aqueous conversion of [Ga(HCO3)(OH)(H2O)4]⁺ (octahedral, singlet, ligand bound by 1 O, protonated at O) to [Ga(CO3)(H2O)4]⁺ (octahedral, singlet, ligand bound by 2 O), balanced by liquid water; ligand, in any protonation state: carbonate
functional: PBE0-D3(BJ)/SMD//B3LYP-D4 with no outer waters
remark: not checked against measurements
standard Gibbs energy difference (products − reactants) at 25 °C: 13.1 kJ mol⁻¹

aqueous conversion of [La(HO2)(OH)(H2O)6]⁺ (distorted capped square antiprismatic, singlet, ligand bound by 1 O and 1 OH, protonated at coordinated O) to [La(HO2)(OH)(H2O)3]⁺ (trigonal prismatic, singlet, ligand bound by 1 O and 1 OH, protonated at coordinated O), balanced by liquid water; ligand, in any protonation state: peroxide
functional: LC-ωPBE-D3(BJ)/SMD//B3LYP-D4 with no outer waters
remark: not checked against measurements
standard Gibbs energy difference (products − reactants) at 25 °C: -16.4 kJ mol⁻¹

aqueous conversion of [Pb(C3H4N2)(H2O)3]²⁺ (distorted seesaw, singlet, ligand bound by 1 ring N, protonated at ring N) to [Pb(C3H4N2)(H2O)2]²⁺ (trigonal pyramidal, singlet, ligand bound by 1 ring N, protonated at ring N), balanced by liquid water; ligand, in any protonation state: imidazole
functional: ωB97M-V/SMD//B3LYP-D4 with no outer waters
remark: not checked against measurements
standard Gibbs energy difference (products − reactants) at 25 °C: 4.4 kJ mol⁻¹

the aqueous conversion of [Ba(NO3)(H2O)8]⁺ (distorted capped square antiprismatic, singlet, ligand bound by 1 O) to [Ba(NO3)(H2O)7]⁺ (capped square antiprismatic, singlet, ligand bound by 2 O), balanced by liquid water; ligand, in any protonation state: nitrate
functional: r2SCAN-D4/SMD//B3LYP-D4 with no outer waters
remark: not checked against measurements
standard Gibbs energy difference (products − reactants) at 25 °C: -17.1 kJ mol⁻¹

the aqueous conversion of [Cr(OH)2(H2O)3] (square pyramidal, quintet) to [Cr(OH)2(H2O)2] (square planar, quintet), balanced by liquid water
functional: ωB97M-V/SMD//B3LYP-D4 with no outer waters
remark: not checked against measurements
standard Gibbs energy difference (products − reactants) at 25 °C: -6.1 kJ mol⁻¹

aqueous conversion of [TiO(H3SiO4)2(H2O)3] (distorted octahedral, singlet, ligand bound by 2 O, protonated at O ×6) to [Ti(H3SiO4)2(OH)2] (tetrahedral, singlet, ligand bound by 2 O, protonated at O ×6), balanced by liquid water; ligand, in any protonation state: silicate
functional: ωB97M-V/SMD//B3LYP-D4 with no outer waters
remark: not checked against measurements
standard Gibbs energy difference (products − reactants) at 25 °C: -16.0 kJ mol⁻¹

aqueous conversion of [In(C2H7NO)2(H2O)2]³⁺ (distorted octahedral, singlet, ligand bound by 2 alcohol OH and 2 amine N, protonated at coordinated alcohol O ×2) to [In(C2H7NO)2(H2O)3]³⁺ (octahedral, singlet, ligand bound by 1 alcohol OH and 2 amine N, protonated at alcohol O and coordinated alcohol O), balanced by liquid water; ligand, in any protonation state: ethanolamine
functional: ωB97M-V/SMD//B3LYP-D4 with no outer waters
remark: not checked against measurements
standard Gibbs energy difference (products − reactants) at 25 °C: 10.4 kJ mol⁻¹

aqueous conversion of [CeF(OH)(H2O)5]⁺ (distorted capped trigonal prismatic, doublet) to [CeF(OH)(H2O)3]⁺ (trigonal bipyramidal, doublet), mass-balanced with liquid-phase water
functional: PBE0-D3(BJ)/SMD//B3LYP-D4 with no outer waters
remark: not checked against measurements
standard Gibbs energy difference (products − reactants) at 25 °C: -13.7 kJ mol⁻¹